Calculated properties

formula & space group & case & method & V/N [Å³ per atom] \\
\hline
B2 PdIn & - & - & rSCAN & 17.5 \\
GaAl$_{2}$P$_{3}$ & Cm, No. 8 & [001] axis strained uniaxially by +3% & CHGNet 0.3.0 (machine-learned potential) & 21.0 \\